Simulation summary

crystal & symmetry & system & method & remark & result \\
\hline
BaIn4Ge2 & P4_2/mnm & - & PET-OMat-S (machine-learned potential) & without LO-TO splitting & highest zone-center phonon frequency 139 cm-1 \\
ordered NaCl0.8Br0.2 & C2/m & (110) facet, 3.8 Å film & LDA & - & electron affinity 2.71 eV \\
ZrPtSe2Te2 & Cm & two-dimensional crystal, 2 layers & HSE06+D3(BJ) & - & theoretical smallest direct gap 0.902 eV \\
KLi3Ta4O12 & Im-3 & W substitutional on Ta (WTa), 1 in 8 & r2SCAN & - & lattice constant a 7.611 Å; mean distance from the doped site to its 6 nearest neighbours 1.949 Å; change in volume per atom -0.224 % \\
Co7Ge3Si & P3m1 & - & PBEsol+DMFT & - & largest lasting moment of a d shell in the paramagnet 0.513 μB; largest instantaneous moment of a d shell 1.497 μB \\
Nb6CP2 & C2/m & (110) facet, 6.3 Å film & r2SCAN & - & density of states within about 0.2 eV of the Fermi level 0.623 states/eV per atom \\
In4P3As & I212121 & - & WC & doubtful: it includes the strain energy of another functional's geometry & formation energy -0.19 eV/atom \\
NaSrVF6 & P312 & - & r2SCAN+D3(BJ) & - & largest spin moment on one atom 1.648 μB \\
Ag2NiO2 & R-3m & - & mBEEF & doubtful & spin polarisation near the Fermi level 81.87 % \\
Ba2SrCd6N6 & P-31m & - & PET-MAD-S 1.6 (machine-learned potential) & - & transverse speed of sound in a polycrystal 2.659 km/s; elastic Debye temperature 339.0 K \\
LaZnAl & C2/m & (110) facet, 15.8 Å film & HSE06 & doubtful: it includes the strain energy of another functional's geometry & surface energy 1.39 J/m2 \\
H8CdC4N6S4 & P-1 & neutral C monovacancy (VC) (2-fold site), 46-atom cell & HSE06+D3(BJ) & - & theoretical widest gap near the Fermi level 2.520 eV; theoretical gap between filled and empty levels 2.520 eV; net spin moment of the cell 2 μB; largest spin moment on one atom 0.704 μB \\
ZnSb2Te & R3m & Se substituting for Te, 1 in 7 & r2SCAN+D3(BJ) & - & substitution energy -0.47 eV \\
Ba2Al2P2N & I4/mmm & - & PBEsol & - & density of states within about 0.4 eV of the Fermi level 0.326 states/eV per atom \\
Ga4NPAs2 & Amm2 & - & r2SCAN & - & lattice constant a 3.775 Å; lattice constant b 7.548 Å; lattice constant c 10.66 Å \\
YGa & Cmcm & - & LDA & - & density of states within about 0.4 eV of the Fermi level 0.833 states/eV per atom \\
Sc3Hf5N8 & R-3m & neutral Hf monovacancy (VHf) (site 2 of 3), 32-atom cell, from the pure elements & r2SCAN+SOC & doubtful: it includes the strain energy of another functional's geometry & formation energy 2.66 eV \\
hR6-calcium disilicide & - & Sc substitutional on Ca (ScCa), 1 in 8 & OFR2 & - & density of states within about 0.4 eV of the Fermi level 0.261 states/eV per atom \\
WCuAl & P3112 & (0001) surface, 10.6 Å film & r2SCAN & - & density of states within about 0.2 eV of the Fermi level 0.641 states/eV per atom \\
Sr2MgAu & P4/mmm & (110) facet, 13.4 Å film & PBEsol & - & surface energy 0.54 J/m2 \\
RhNiSi2 & P4mm & - & optPBE-vdW & doubtful: the cell is unstable against strain in DFT & bulk modulus 172 GPa \\
Be2SnSiP4 & I-4 & (100) facet, 10.5 Å film & HISS & - & ionization energy 5.31 eV \\
NaTi5Se8 & C2/m & neutral Se vacancy (site 4 of 4), 28-atom cell, from the pure elements & HSE06 & doubtful: it includes the strain energy of another functional's geometry & formation energy 2.95 eV \\
Ta2W2SSe7 & P3m1 & neutral Ta monovacancy (VTa) (site 2 of 2), 48-atom cell, from the pure elements & r2SCAN+D3(BJ) & - & formation energy 4.10 eV \\
Sc2RuAgC & P4/mmm & Fe substitutional on Ru (FeRu), 1 in 6 & r2SCAN+rVV10 & doubtful & substitution energy 0.55 eV \\
CaRu2P2 & I4/mmm & - & SOGGA & - & density of states within about 0.4 eV of the Fermi level 0.310 states/eV per atom \\
Ga7AlN6P2 & Cm & - & PBEsol & - & density of states within about 0.4 eV of the Fermi level 0.035 states/eV per atom \\
Ba5Ga5Sn & P-6m2 & Pb substitutional on Sn (PbSn), 1 in 4 & optPBE-vdW & - & substitution energy 0.22 eV \\
ordered Hf0.5Ti0.5N & R-3m & C substitutional on N (CN), 1 in 14 & OFR2 & - & substitution energy 1.53 eV \\
K2Cd3SnP4 & Cm & (010) facet, 8.6 Å film & PBEsol & - & electron affinity 3.69 eV \\
Hf3N4 (hafnium(IV) nitride) & C2/m & (001) facet, 5.4 Å film & r2SCAN+rVV10 & - & electron affinity 3.02 eV \\
Ga4Al2AsSb5 & P1 & neutral Ga on the Al site (GaAl) (next to 4 Sb), 36-atom cell, from the pure elements & PBEsol & - & formation energy -0.03 eV \\